First-principles data

crystal  symmetry  functional  shear modulus [GPa]  Young's modulus of elasticity [GPa]
orthorhombic CaGaB₂O₆H  Pna2₁  r²SCAN  41  107
tetragonal Hg₂SiSe₄  I-42m  r2SCAN+rVV10  13  36
hexagonal AlZn  P6₃/mmc  r²SCAN  29  78
NiTiO3  R3c  r2SCAN+U  85  223
monoclinic SrLa₄Pb₂GeBi  C2/m  r²SCAN  19  51
CsTaF6  R-3  r²SCAN  7  18
hexagonal VScC₂  P-6m2  r²SCAN  146  355
rhombohedral W₃Ti₂ScC₆  R3m  r²SCAN  211  515
triclinic SnTi₃O₇  P-1  r²SCAN  72  184
orthorhombic ordered Ga₀.₂Al₀.₈P  Imm2  r2SCAN+rVV10  52  132
trigonal GeSiHI  P3m1  r2SCAN+rVV10  17  43
orthorhombic Mn₂Ge  Pnma  r²SCAN  39  98
SnGe3B12  Ima2  r²SCAN  120  283
tetragonal ordered RbLiHg₀.₅Cd₀.₅S₂  P-4m2  r²SCAN  14  36
cubic AuScSi  F-43m  r²SCAN  52  135
cubic Mn₃NF₃  Pm-3m  r2SCAN+U  52  136